Within HSE06, ZrLa₂CaAs₄ (P2/m, #10) is found to have a calculated band gap of 0.00 eV.
Within r2SCAN+rVV10, BeRb₂Cl₄ (P2₁/m, #11) is found to have a hole mass (along b) of 0.73 m_e and a hole mass (along a) of 31 m_e.
Within r2SCAN+U, CrGaIn₂O₆ (R3, #146) is found to have an electrons per atom (filled shells, Ga 4p) of 0.7, a band centre from the valence band top (filled shells, Ga 4p) of -4.42 eV, an electrons per atom (filled shells, Cr 3d) of 4.1, a band centre from the valence band top (filled shells, Cr 3d) of -2.01 eV, an electrons per atom (filled shells, O 2p) of 4.9 and a band centre from the valence band top (filled shells, O 2p) of -3.04 eV.
Mn₅MoW₂B₂ (P4/mbm, #127) was studied in r2SCAN, where its magnetic moment equals 0.00 μB/atom.
Within r2SCAN, RhAc₂Si₃ (Fmmm, #69) is found to have a states at the Fermi level per eV per atom of its element (Ac 6d) of 0.36, a states at the Fermi level per eV per atom of its element (Ac 5f) of 0.048, a states at the Fermi level per eV per atom of its element (Rh 4d) of 0.22 and a states at the Fermi level per eV per atom of its element (Si 3p) of 0.17.
Within r2SCAN, IrNiTe₆ (R-3, #148) is found to have a formation energy of -0.11 eV/atom.
Mo₆V₅Nb (Immm, #71) was studied in r2SCAN, where its colour CIELAB (L*) equals 82, its colour CIELAB (a*) equals -2, its colour CIELAB (b*) equals 3 and its colour CIELAB (C*) equals 3.
RhPdTe₃ (Cmc2₁, #36) was studied in r2SCAN, where its elastic constant (C44) equals 37.8 GPa, its elastic constant (C55) equals 40.6 GPa and its elastic constant (C66) equals 30.6 GPa.